First-principles data

crystal, space group, theory, remark, result
triclinic CuGaSnSeS3, No. 1, HSEsol, -, average volume per atom 22.1 Å³ per atom
Ag, Amm2, r²SCAN+rVV10, -, ΔHf 0.08 eV atom⁻¹
orthorhombic ErScS3(121) slab, No. 62, r2SCAN, 4f levels left out, ionization potential 6.18 eV
monoclinic SiSeS, No. 14, optB86b-vdW, -, ΔHf -0.53 eV atom⁻¹
triclinic Cd3Zn4Al4Se12, No. 1, r²SCANh, -, net magnetic moment μ 0.00 μB/atom
orthorhombic TlAsO2, No. 40, r2SCAN, -, net magnetic moment μ 0.00 μB/atom
tetragonal Ru4Zn2SnGe(112) slab, No. 123, r²SCAN+rVV10, -, E_vac − EF 4.73 eV
tetragonal Li6Ba8Ca2NF23, No. 139, r2SCAN, -, calculated density 5.00 g/cm^3; formation energy with respect to competing phases 68 meV atom⁻¹; cohesive energy Ec 5.01 eV atom⁻¹
orthorhombic Pt2Sc2O7(110) slab, No. 74, r2SCAN, may be polar, surface energy σ 1.47 J/m^2
Zn4N2ClF, I-42m, r²SCAN+rVV10, -, net magnetic moment μ 0.00 μB/atom
monoclinic Ga3AlN4, No. 8, r2SCAN, -, calculated density 5.43 g/cm^3; formation energy with respect to competing phases 5 meV atom⁻¹; cohesive energy Ec 4.78 eV atom⁻¹
monoclinic Pb5Tc2O12, No. 15, r2SCAN, -, calculated density 6.10 g/cm^3; formation energy with respect to competing phases -5 meV atom⁻¹; cohesive energy Ec 4.61 eV atom⁻¹